[DFT-r2SCAN] low-density a-InGaZnO4 model with ρ = 5.53 g·cm⁻³, 96 O atoms, quenched sample no. 4, free of defects (remark: not checked against measurements; a learned potential made the glass): mean initial-state O 1s binding-energy shift (of the 10 bonded to 2 Ga and 1 Zn, relative to the mean of all) = 0.16 eV, mean initial-state O 1s binding-energy shift (of the 4 bonded to 1 Ga and 2 Zn, relative to the mean of all) = -0.49 eV, mean initial-state O 1s binding-energy shift (of the 10 bonded to 2 In and 1 Ga, relative to the mean of all) = -0.08 eV, mean initial-state O 1s binding-energy shift (of the 7 bonded to 2 In, 1 Ga and 1 Zn, relative to the mean of all) = 0.32 eV, mean initial-state O 1s binding-energy shift (of the 4 bonded to 2 In and 1 Zn, relative to the mean of all) = -0.40 eV, mean initial-state O 1s binding-energy shift (of the 4 bonded to 2 In and 2 Zn, relative to the mean of all) = 0.04 eV